DFT results

Task: estimate the r2SCAN result for a Ga atom (bonded to 4 O at 1.80 to 1.87 Å) in amorphous InGaZnO4 of low density (5.24 g/cm³) (defect-free, quenched sample 1) (remark: such values missed their lab check; a learned potential made the glass).
Answer: C_Q(⁷¹Ga) -14.0 MHz and ηQ 0.54